DFT results

Within r2SCAN, the (22-1) surface of HfZrCu2 (space group Cm) is found to have a surface energy of 1.79 J/m2.

The (103) surface of TaNbRe (space group I4mm) was studied in PBEsol, where its surface energy equals 3.03 J/m2.

The (001) surface of NaLiCa4Sb2O2 (space group P-4m2) was studied in r²SCAN+rVV10, where its surface energy equals 0.78 J/m2.

Within r2SCAN, zinc nitride fluoride (space group Pna2_1) is found to have an energy above competing phases of 8 meV/atom.

PbCu2O4 (space group I4_1/a) was studied in r²SCAN+U, where its net magnetic moment equals 0.00 μB/atom.

BiFe2SbO6 (space group R3) was studied in r²SCAN+U, where its formation energy equals -1.52 eV/atom.

Within r²SCAN+U, Fe3OF5 (space group Cmmm) is found to have a density of 4.37 g/cm³ and an energy above competing phases of 21 meV/atom.

Within r2SCAN, the (211) surface of CsCdIBr2 (space group P4/mmm) is found to have a surface energy of 0.12 J/m2.

Ba2RuO5 (space group I4mm) was studied in r2SCAN, where its formation energy equals -2.06 eV/atom.

Within r2SCAN, KZnCrO4F (space group Pna2_1) is found to have a Debye mean of the sound speeds of 3.05 km/s, a highest sound speed in any direction of 5.11 km/s, a lowest sound speed in any direction of 2.45 km/s, an acoustic impedance of a polycrystal of 15.8 MRayl and a least lattice thermal conductivity at 300 K by Cahill's model of 0.85 W/(m K).

GeSi2N4 (space group Cc) was studied in HSE06, where its lattice thermal conductivity in its best direction at 300 K by the Boltzmann equation in HSE06 equals 96.37 W/(m K).

AgRhS2 (space group R-3m) was studied in r2SCAN, where its density equals 5.91 g/cm³, its energy above competing phases equals -27 meV/atom and its cohesive energy equals 4.02 eV/atom.

K6ScHf2Te6Cl3 (space group P-31m) was studied in r²SCAN+rVV10, where its shear modulus equals 20 GPa and its Young's modulus equals 49 GPa.

Within r²SCAN, Reuss's bound at 300 K, Y4Ga2O9 (space group P21/c) is found to have a Reuss bulk modulus at 300 K by r2SCAN of 132.2 GPa.

The (11-20) surface of LiCaLuMg13Se15S (space group R3m) was studied in r2SCAN, where its ionization energy equals 4.28 eV.

Within r²SCANh, rhombohedral BiFeO3 (space group R3c) is found to have a formation energy of -1.53 eV/atom.

Within r²SCAN+rVV10, Sc2O2Se (space group P-3m1) is found to have a calculated band gap of 1.41 eV.

Within r2SCAN, Ca2MgBe2P2S2 (space group P-3m1) (carriers: holes, per-atom: 0.1) is found to have a superconducting temperature with 0.1 holes per atom in r2SCAN of 2.3 K, a superconducting temperature by anisotropic theory with 0.1 holes per atom in r2SCAN of 3.6 K, an electron-phonon coupling λ with 0.1 holes per atom in r2SCAN of 0.47 and a logarithmic mean energy of the phonons that couple with 0.1 holes per atom in r2SCAN of 25.8 meV.

The (0001) surface of HfGe2N4 (space group P-3m1) was studied in r²SCAN+rVV10, where its ionization energy equals 6.59 eV.

BiThNSe2 (space group P4/nmm) (temperature: 600, bands: hse06, carriers: holes, doping: 19) was studied in perturbation theory (r²SCAN), where its electronic permittivity, as AMSET was given it equals 16.7.

DyNiB4 (space group Pbam) was studied in r2SCAN (remark: 4f moments left out), where its net magnetic moment equals 0.00 μB/atom.

PrRu4B4 (space group P4_2/n) was studied in r2SCAN, where its formation energy equals -0.52 eV/atom.

Na5InSe4 (space group Pbca) was studied in r²SCAN+rVV10, where its net magnetic moment equals 0.00 μB/atom.

Within HSE06, ordered CdSe0.25S0.75 (space group Pm-3m) is found to have a volume of 21.0 Å³/atom.